Calculated properties

[r²SCAN] CaMoO4 (I4_1/amd, #141): crystallographic density D_x = 3.72 g cm⁻³, signed distance to the hull of all other phases (positive above) = 43 meV per atom, cohesive energy per atom = 5.89 eV atom⁻¹ [lab value: CaMoO4 (powellite, I41/a): density 4.22 g/cm³]
[r2SCAN+U] LaCu3Cr4O12 (Im-3): crystallographic density D_x = 6.18 g cm⁻³, signed distance to the hull of all other phases (positive above) = -25 meV per atom
[r²SCAN] LaPd (Pnma): crystallographic density D_x = 7.98 g cm⁻³, signed distance to the hull of all other phases (positive above) = -55 meV per atom, cohesive energy per atom = 4.86 eV atom⁻¹, N(E_F) = 0.64 per eV per atom
[r2SCAN+rVV10] Cs2GeBr6 (Fm-3m): crystallographic density D_x = 4.53 g cm⁻³, signed distance to the hull of all other phases (positive above) = -20 meV per atom, cohesive energy per atom = 2.92 eV atom⁻¹